[DFT-r2SCAN] InGaZnO4 (R3m) with B on 6.25% of the Ga sites (7.7×10²⁰ cm⁻³), crystal with Ga and Zn in separate layers, periodic array of neutral dopants, at the undoped r2SCAN lattice, a competing form, site symmetry 3m (remark: not checked against measurements): energy relative to the preferred form with site symmetry m = 0.30 eV, mean B nearest-neighbour bond length = 1.779 Å, minimum nearest-neighbour distance of B = 1.501 Å, max. B NN distance = 2.749 Å, B off-centering distance = 0.48 Å